Computed values

Y$_{5}$SbAs$_{4}$ in Immm | SCAN (remark: doubtful: it includes the strain energy of another functional's geometry) | E$_{form}$ -1.66 eV per atom
YClBr$_{2}$ in C2/m, +1.5% biaxial strain in the (001) plane | HSE06+D3 | calculated E$_{g}$ 5.38 eV
SrCuO$_{6}$I in P312, +1.5% uniaxial strain along [1-100] | r2SCAN (remark: doubtful: two programs disagree under PBEsol) | total magnetic moment per atom 0.22 μB/atom
NbW5Mo2 in I4/mmm | PET-OMAD-S (machine-learned potential) | K$_{0}$ 268 GPa
LuPdCuSn in F-43m | PET-MAD-S 1.6 (machine-learned potential) | polycrystalline longitudinal elastic wave velocity v$_{l}$ 3.779 km s⁻¹ | transverse wave speed c$_{T}$ in a polycrystalline solid 1.820 km s⁻¹ | θ$_{D}$^el 233.0 K
In$_{5}$P$_{2}$As$_{2}$Sb in Cm | r2SCAN+D3(BJ)-ATM | cell volume per atom 28.2 A^3/atom
Ba2CdAl2O6 in C2/m | r2SCAN+D3(BJ)-ATM (remark: without LO-TO splitting) | top zone-centre optical mode 930 cm-1
MgMoCu$_{2}$ in P4/mmm | PBEsol | cell volume per atom 13.9 A^3/atom
GaAlB$_{2}$P$_{4}$ in Cm | rev-vdW-DF2 | calculated direct gap E$_{g}$,dir 0.975 eV
NbMoN in P4/nmm, +2% biaxial strain in the (001) plane | r2SCAN | cell volume per atom 12.8 A^3/atom
CuTaGe in I4/mmm | HSE06 | cell volume per atom 14.7 A^3/atom
Au$_{2}$CrO$_{2}$ in P$\bar{3}$m1, -0.5% biaxial strain in the (0001) plane | MS-PBEl | spin polarization near the Fermi level 85.56 % | largest local spin magnetic moment μ$_{spin}$ 2.668 Bohr magnetons